{"compound": "Si vacancy near the interface of SiO2 on the (0001) and (000-1) faces of 4H-SiC", "system": "in 4H-SiC, 6.4 Å from C-face SiO2/4H-SiC(000-1) interface 2, site coordinated by 4 C", "method": "HSE06", "remark": "one site in one model; this method missed its lab check", "vertical level above valence band of 4H-SiC (charge -2 to -3) [eV]": 3.05, "relaxation energy after the vertical transition (charge -2 to -3) [eV]": 0.35, "vertical level above valence band of 4H-SiC (charge -3 to -2) [eV]": 2.37, "relaxation energy after the vertical transition (charge -3 to -2) [eV]": 0.33, "mass-weighted displacement ΔQ between the charge states (-2/-3) [amu^½ Å]": 0.8}